DFT results

## amorphous InGaZnO4 of low density (5.53 g/cm³), O atom (bonded to 2 In and 3 Zn; 3.42 Å from the defect) at an O vacancy (charge 0; the missing O was bonded to 1 In, 1 Ga and 1 Zn; nearest metals Ga at 1.5 Å, Zn at 1.7 Å, In at 2.1 Å, Ga at 2.8 Å and Ga at 3.3 Å)
DFT (r2SCAN) results
remark: such values missed their lab check; a learned potential made the glass
C_Q(¹⁷O): -1.54 MHz
quadrupolar asymmetry: 0.57